We ran HSE on a Li dopant on a C site in 3C-CSi in F-43m, no. 216 and found that its distance from the Li atom to its nearest neighbour, C (charge +3) is 1.93 Å, its displacement of the Li atom from the lattice site (charge +3) is 1.74 Å, its distance from the Li atom to its nearest neighbour, C (charge +2) is 1.94 Å, its displacement of the Li atom from the lattice site (charge +2) is 1.69 Å, its distance from the Li atom to its nearest neighbour, C (charge +1) is 1.90 Å and its displacement of the Li atom from the lattice site (charge +1) is 1.75 Å.
We ran DD-RSH-CAM on interstitial Li in diamond (C) and found that its distance from the Li atom to its nearest neighbour, C (charge 0) is 1.61 Å.